Calculated properties

barium triselenide (BaSe3) (space group P-42_1m, no. 113); r2SCAN+rVV10, harmonic; lowest wavenumber of the cell-doubling phonons calculated with r2SCAN (negative if imaginary) 33 cm⁻¹; ω_max(Γ) (r2SCAN, no LO-TO splitting) 253 cm⁻¹; frequency of the lowest-lying optic mode at the Brillouin-zone centre (r²SCAN, imaginary taken as negative) 63 cm⁻¹; average phonon frequency ⟨ω⟩ calculated with r2SCAN 117 cm⁻¹; r2SCAN zero-point vibrational energy 21.8 meV/atom; ratio of the upper to the lower edge of the first phononic band gap (r2SCAN with van der Waals correction, 1 if gapless) 1.633
Y2N (space group R-3m, no. 166); r2SCAN+rVV10, harmonic; lowest wavenumber of the cell-doubling phonons calculated with r2SCAN (negative if imaginary) 41 cm⁻¹; ω_max(Γ) (r2SCAN, no LO-TO splitting) 384 cm⁻¹; frequency of the lowest-lying optic mode at the Brillouin-zone centre (r²SCAN, imaginary taken as negative) 137 cm⁻¹; average phonon frequency ⟨ω⟩ calculated with r2SCAN 225 cm⁻¹; r2SCAN zero-point vibrational energy 41.9 meV/atom; ratio of the frequencies just above and just below the lowest phonon gap in r2SCAN (1 for a gapless spectrum) 1.38
In4GeSb2Te (space group I-42m); r2SCAN+rVV10, harmonic; lowest wavenumber of the cell-doubling phonons calculated with r2SCAN (negative if imaginary) 29 cm⁻¹; ω_max(Γ) (r2SCAN, no LO-TO splitting) 232 cm⁻¹; frequency of the lowest-lying optic mode at the Brillouin-zone centre (r²SCAN, imaginary taken as negative) 38 cm⁻¹; average phonon frequency ⟨ω⟩ calculated with r2SCAN 120 cm⁻¹; r2SCAN zero-point vibrational energy 22.3 meV/atom; ratio of the frequencies just above and just below the lowest phonon gap in r2SCAN (1 for a gapless spectrum) 1.16
CuGa2AsTe2 (space group I-4m2); r2SCAN+rVV10, harmonic; lowest wavenumber of the cell-doubling phonons calculated with r2SCAN (negative if imaginary) 40 cm⁻¹; ω_max(Γ) (r2SCAN, no LO-TO splitting) 252 cm⁻¹; frequency of the lowest-lying optic mode at the Brillouin-zone centre (r²SCAN, imaginary taken as negative) 54 cm⁻¹; average phonon frequency ⟨ω⟩ calculated with r2SCAN 150 cm⁻¹; r2SCAN zero-point vibrational energy 27.8 meV/atom; ratio of the frequencies just above and just below the lowest phonon gap in r2SCAN (1 for a gapless spectrum) 1
Na3HgF7 (space group Cm, no. 8); r2SCAN, harmonic; lowest wavenumber of the cell-doubling phonons calculated with r2SCAN (negative if imaginary) 46 cm⁻¹; ratio of the frequencies just above and just below the lowest phonon gap in r2SCAN (1 for a gapless spectrum) 1.07; harmonic ρc_v(298 K) from r2SCAN 2.671 MJ/(m³·K)
KGaTe2 (space group I-42d, no. 122); r2SCAN+rVV10, harmonic; lowest wavenumber of the cell-doubling phonons calculated with r2SCAN (negative if imaginary) -25 cm⁻¹; ω_max(Γ) (r2SCAN, no LO-TO splitting) 217 cm⁻¹; frequency of the lowest-lying optic mode at the Brillouin-zone centre (r²SCAN, imaginary taken as negative) 35 cm⁻¹; highest phonon frequency calculated with r2SCAN 237 cm⁻¹; largest imaginary phonon frequency (r2SCAN, given as negative, 0 if none) -25 cm⁻¹
calcium pyrovanadate (Ca2V2O7) (space group P-1, no. 2); r2SCAN+rVV10, harmonic; lowest wavenumber of the cell-doubling phonons calculated with r2SCAN (negative if imaginary) 48 cm⁻¹; ω_max(Γ) (r2SCAN, no LO-TO splitting) 955 cm⁻¹; frequency of the lowest-lying optic mode at the Brillouin-zone centre (r²SCAN, imaginary taken as negative) 59 cm⁻¹; average phonon frequency ⟨ω⟩ calculated with r2SCAN 389 cm⁻¹; r2SCAN zero-point vibrational energy 72.3 meV/atom; ratio of the frequencies just above and just below the lowest phonon gap in r2SCAN (1 for a gapless spectrum) 1.03
Zr3Ag4Zn2 (space group Cccm); r2SCAN+rVV10, harmonic; lowest wavenumber of the cell-doubling phonons calculated with r2SCAN (negative if imaginary) 46 cm⁻¹; ω_max(Γ) (r2SCAN, no LO-TO splitting) 237 cm⁻¹; frequency of the lowest-lying optic mode at the Brillouin-zone centre (r²SCAN, imaginary taken as negative) 70 cm⁻¹; average phonon frequency ⟨ω⟩ calculated with r2SCAN 139 cm⁻¹; r2SCAN zero-point vibrational energy 25.9 meV/atom; ratio of the frequencies just above and just below the lowest phonon gap in r2SCAN (1 for a gapless spectrum) 1
Cd4ZnTe5 (space group R3m); r2SCAN+rVV10, harmonic; lowest wavenumber of the cell-doubling phonons calculated with r2SCAN (negative if imaginary) 12 cm⁻¹; ω_max(Γ) (r2SCAN, no LO-TO splitting) 185 cm⁻¹; frequency of the lowest-lying optic mode at the Brillouin-zone centre (r²SCAN, imaginary taken as negative) 21 cm⁻¹; average phonon frequency ⟨ω⟩ calculated with r2SCAN 105 cm⁻¹; r2SCAN zero-point vibrational energy 19.5 meV/atom; ratio of the frequencies just above and just below the lowest phonon gap in r2SCAN (1 for a gapless spectrum) 1
TeSO4 (space group Cc); r2SCAN+rVV10, harmonic; lowest wavenumber of the cell-doubling phonons calculated with r2SCAN (negative if imaginary) 40 cm⁻¹; ω_max(Γ) (r2SCAN, no LO-TO splitting) 1007 cm⁻¹; frequency of the lowest-lying optic mode at the Brillouin-zone centre (r²SCAN, imaginary taken as negative) 81 cm⁻¹; average phonon frequency ⟨ω⟩ calculated with r2SCAN 393 cm⁻¹; r2SCAN zero-point vibrational energy 73.1 meV/atom; ratio of the frequencies just above and just below the lowest phonon gap in r2SCAN (1 for a gapless spectrum) 1.06
KNaPtTe2 (space group Cmc2_1, no. 36); r2SCAN+rVV10, harmonic; lowest wavenumber of the cell-doubling phonons calculated with r2SCAN (negative if imaginary) 17 cm⁻¹; ω_max(Γ) (r2SCAN, no LO-TO splitting) 184 cm⁻¹; frequency of the lowest-lying optic mode at the Brillouin-zone centre (r²SCAN, imaginary taken as negative) 26 cm⁻¹; average phonon frequency ⟨ω⟩ calculated with r2SCAN 113 cm⁻¹; r2SCAN zero-point vibrational energy 21.1 meV/atom; ratio of the frequencies just above and just below the lowest phonon gap in r2SCAN (1 for a gapless spectrum) 1
AgMg2GaTe4 (space group I-42m, no. 121); r2SCAN+rVV10, harmonic; lowest wavenumber of the cell-doubling phonons calculated with r2SCAN (negative if imaginary) 30 cm⁻¹; ω_max(Γ) (r2SCAN, no LO-TO splitting) 264 cm⁻¹; frequency of the lowest-lying optic mode at the Brillouin-zone centre (r²SCAN, imaginary taken as negative) 38 cm⁻¹; average phonon frequency ⟨ω⟩ calculated with r2SCAN 139 cm⁻¹; r2SCAN zero-point vibrational energy 25.8 meV/atom; ratio of the frequencies just above and just below the lowest phonon gap in r2SCAN (1 for a gapless spectrum) 1.42
AgIn3Sb2Te2 (space group P-4m2, no. 115); r2SCAN+rVV10, harmonic; lowest wavenumber of the cell-doubling phonons calculated with r2SCAN (negative if imaginary) 20 cm⁻¹; ω_max(Γ) (r2SCAN, no LO-TO splitting) 184 cm⁻¹; frequency of the lowest-lying optic mode at the Brillouin-zone centre (r²SCAN, imaginary taken as negative) 26 cm⁻¹; average phonon frequency ⟨ω⟩ calculated with r2SCAN 110 cm⁻¹; r2SCAN zero-point vibrational energy 20.4 meV/atom; ratio of the frequencies just above and just below the lowest phonon gap in r2SCAN (1 for a gapless spectrum) 1
Ag2GeS3 (space group Cmc2_1, no. 36); r2SCAN+rVV10, harmonic; lowest wavenumber of the cell-doubling phonons calculated with r2SCAN (negative if imaginary) 5 cm⁻¹; ω_max(Γ) (r2SCAN, no LO-TO splitting) 421 cm⁻¹; frequency of the lowest-lying optic mode at the Brillouin-zone centre (r²SCAN, imaginary taken as negative) 23 cm⁻¹; average phonon frequency ⟨ω⟩ calculated with r2SCAN 181 cm⁻¹; r2SCAN zero-point vibrational energy 33.7 meV/atom; ratio of the frequencies just above and just below the lowest phonon gap in r2SCAN (1 for a gapless spectrum) 1.12
In5As3Se3 (space group Pmm2, no. 25); r2SCAN+rVV10, harmonic; lowest wavenumber of the cell-doubling phonons calculated with r2SCAN (negative if imaginary) 10 cm⁻¹; ω_max(Γ) (r2SCAN, no LO-TO splitting) 242 cm⁻¹; frequency of the lowest-lying optic mode at the Brillouin-zone centre (r²SCAN, imaginary taken as negative) 30 cm⁻¹; average phonon frequency ⟨ω⟩ calculated with r2SCAN 140 cm⁻¹; r2SCAN zero-point vibrational energy 26.1 meV/atom; ratio of the upper to the lower edge of the first phononic band gap (r2SCAN with van der Waals correction, 1 if gapless) 1
Ag3Te2 (space group P-42_1m, no. 113); r2SCAN+rVV10, harmonic; lowest wavenumber of the cell-doubling phonons calculated with r2SCAN (negative if imaginary) 26 cm⁻¹; ω_max(Γ) (r2SCAN, no LO-TO splitting) 159 cm⁻¹; frequency of the lowest-lying optic mode at the Brillouin-zone centre (r²SCAN, imaginary taken as negative) 40 cm⁻¹; average phonon frequency ⟨ω⟩ calculated with r2SCAN 94 cm⁻¹; r2SCAN zero-point vibrational energy 17.4 meV/atom; ratio of the frequencies just above and just below the lowest phonon gap in r2SCAN (1 for a gapless spectrum) 1